{"compound": "bare W(110)", "system": "surface W atom (bonded to 10 W, and to N of the adsorbate; 0.1 Å above the adsorbate-free surface's top heavy atom; one of 2 alike) beside the adsorbed product of the step SiMe3* → SiMe2* + Me* (earlier: SiMe3(NMe2) dissociates at its bond to NMe2), coverage 0.88 per nm²", "method": "r²SCAN+rVV10", "remark": "the product may have lower forms", "minimum W–W bond length [Å]": 2.68, "longest W-W bond distance [Å]": 3.25, "d(W–N_ads) [Å]": 2.21}